DFT results

With r2SCAN, we obtain for an O atom (bonded to 1 In, 1 Ga and 2 Zn; 3.05 Å from the defect) at interstitial H (charge +1; as a hydroxyl; nearest metals Ga at 2.5 Å, In at 2.7 Å, In at 2.7 Å, In at 2.8 Å and Zn at 3.1 Å) in low-density non-crystalline InGaZnO₄ (mass density 5.53 g/cm³) (remark: not checked against measurements; a learned potential made the glass; without the cell's charged background, about 0.2 eV higher per unit of positive charge; with the core hole its sign may differ) an initial-state contribution to the O 1s binding energy shift from the average over O atoms in the defect-free film of 0.61 eV and an initial-state chemical shift of the O 1s XPS binding energy from the same atom's defect-free value of 0.12 eV.